DFT results

## M-phase (P21/c) ZrO2 (001) film with 6 layers of metal ions and vacuum on both sides, 2×1 lateral cell (54 Å²), no adsorbates, 2 substitutional Al at Zr sites and 1 V_O, dopants in the subsurface cation layer
PBEsol on r²SCAN+rVV10 geometries results
remark: not checked against measurements
E_sol(Al) w.r.t. α-Al₂O₃ and monoclinic ZrO2: 0.726 eV per Al
doping-induced change in the vacuum level difference (dopant-side surface minus opposite surface): 0.47 eV

## a free-standing (-111) film of 6 cation layers cut from monoclinic (P21/c) HfO2, with 2 H2O taken up on each face, doped with 1 Al for Hf and 1 interstitial H per 44 Å² cell, dopants in the outermost cation layer
r²SCAN+rVV10 results
remark: not checked against measurements
solution energy (corundum and H2O consumed, monoclinic HfO2 formed): 0.223 eV per Al